Within r2SCAN, cubic Co1 Cr1 Ga1 V1 [No. 216] is found to have a reflectance (450 nm) of 60 %, a reflectance (550 nm) of 57 %, a reflectance (633 nm) of 54 % and a reflectance (650 nm) of 53 %.
tetragonal Cu1 Hf1 Li2 O4 [No. 119] was studied in r2SCAN, where its formation energy equals -2.39 eV per atom.
hexagonal Ni1 Y10 Zn3 [No. 194] was studied in r2SCAN, where its quadrupole coupling size (Zn) equals 9.89 MHz and its highest NQR line (Zn) equals 2.92 MHz.
Within r2SCAN, tetragonal Al2 Ca1 Zn9 [No. 141] is found to have a permittivity at 633 nm (ε1) of -21 and a permittivity at 633 nm (ε2) of 41.
Within r2SCAN, orthorhombic Ag2 Cu1 Mg5 [No. 55] is found to have a unscreened plasma energy of free electrons of 6.76 eV, a least unscreened plasma energy over polarisations of 6.24 eV, a lowest plasmon of 9.67 eV, a plasmonic quality −ε1/ε2 at 633 nm of 1.7, a sunlight absorbed by an opaque piece of 18 % and a daylight through a 10 nm film of 25 %.
tetragonal N2 Po1 Th2 [No. 139] was studied in r2SCAN, where its theoretical least direct gap with spin-orbit coupling equals 1.20 eV.
Within r2SCAN, orthorhombic sodium monophosphide [No. 19] is found to have a mean electron effective mass of 0.50 electron masses.
monoclinic Ce1 La5 P6 [No. 12] was studied in r2SCAN+rVV10, where its net magnetic moment equals 0.07 μB per atom.
Within r2SCAN shifted to the HSE06 gap+SOC, orthorhombic Bi1 Ca3 Te1 [No. 64] is found to have a refractive index at long wavelengths of 3.24, an electronic permittivity of 10.5, a refractive index at 589 nm of 3.40, a birefringence at long wavelengths of 0.063, a birefringence at 589 nm of 0.551 and an onset of direct absorption at 1 per μm of 0.86 eV.
orthorhombic Ag2 Au3 Mg1 [No. 65] was studied in r2SCAN, where its volume equals 17.3 Å³ per atom.
rhombohedral C4 Mo1 N1 Ti4 [No. 166] was studied in r2SCAN, where its volume equals 10.0 Å³ per atom.
hexagonal Hf2 In1 [No. 194] was studied in r2SCAN, where its volume equals 21.6 Å³ per atom.
Within r2SCAN, tetragonal Ba3 O7 Ru2 [No. 139] is found to have a bulk modulus of 135 GPa.
orthorhombic Ag6 Au6 Ca1 [No. 71] was studied in r2SCAN, where its volume equals 19.1 Å³ per atom.
tetragonal Am2 Ba1 Mn2 O7 [No. 139] was studied in r2SCAN+U, where its mean Bader charge (Ba) equals 1.57 e, its mean Bader charge (Mn) equals 1.79 e, its mean Bader charge (Am) equals 2.03 e and its mean Bader charge (O) equals -1.31 e.
rhombohedral Al1 Cr8 Ti3 [No. 160] was studied in r2SCAN, where its colour CIELAB (L*) equals 85, its colour CIELAB (a*) equals -1, its colour CIELAB (b*) equals 4 and its colour CIELAB (C*) equals 4.
RbK2Cu2F7 [I4/mmm] was studied in r2SCAN+U, where its electrons per atom (filled shells, F 2p) equals 5.8 and its band centre from the valence band top (filled shells, F 2p) equals -3.22 eV.
Within r2SCAN+U+rVV10, trigonal Br9 Cr2 Rb3 Sn1 [No. 164] is found to have a resistivity times mean free path along worst axis of 161 ×10⁻¹⁶ Ω m² and a spin polarisation of current of 100 %.
trigonal Al1 Br6 Cs2 Na1 [No. 164] was studied in HSE06, where its theoretical band gap equals 4.42 eV.
Cu8ZnAl4 [Pmm2] was studied in r2SCAN, where its permittivity at 633 nm (ε1) equals -14 and its permittivity at 633 nm (ε2) equals 22.
Within r2SCAN+rVV10, tetragonal In4 Sb1 Se3 [No. 139] is found to have a mean interband ε2 from 800 to 2500 nm of 9.1.
Within r2SCAN, rhombohedral Mg3 Pd4 Sb1 [No. 166] is found to have a nearest neighbours (Mg–Pd) of 2.70 Å and a nearest neighbours (Pd–Sb) of 2.78 Å.
tetragonal Rh2 Sn2 Zn1 [No. 127] was studied in r2SCAN, where its states at the Fermi level equals 0.26 per eV per atom.
rhombohedral Au1 Ir2 Y4 [No. 166] was studied in r2SCAN, where its states at the Fermi level per eV per atom of its element (Y 4d) equals 0.54, its states at the Fermi level per eV per atom of its element (Ir 5d) equals 0.18 and its states at the Fermi level per eV per atom of its element (Au 5d) equals 0.087.